DFT (r2SCAN) run on InNbO4 [C2/m], (010) surface plane, terminated by InNbO4 over InNbO4 finished: surface energy σ = 0.9 J/m^2
DFT (r2SCAN) run on Mo6O24Rb8Zr [C2/m], (110) surface plane, terminated by O over Rb and 2 O finished: surface energy σ = 0.3 J/m^2
DFT (r2SCAN) run on CeReB4 [Pbam], (010) surface, ending in 2 B over Ce finished: surface energy σ = 2.5 J/m^2
DFT (r2SCAN) run on GePZr4 [P4/mcc], (100) surface plane, terminated by half a plane of P over Zr finished: surface energy σ = 2.1 J/m^2
DFT (r2SCAN) run on Fe2Co13 [P-1], (-113) surface, ending in Fe2Co13 over Fe2Co13 finished: surface energy σ = 2.4 J/m^2
DFT (r2SCAN) run on InAsO4·H2O [P-1], (1-10) surface plane, terminated by H (out of H2O) over OH (out of H2O) and O finished: surface energy σ = 0.6 J/m^2
DFT (r2SCAN) run on VGa [P4/mmm], (100) surface, ending in half a plane of V over Ga finished: surface energy σ = 1.7 J/m^2
DFT (r2SCAN) run on B2O4Sr [Pbcn], (010) surface plane, terminated by 2 O over 2 B finished: surface energy σ = 0.8 J/m^2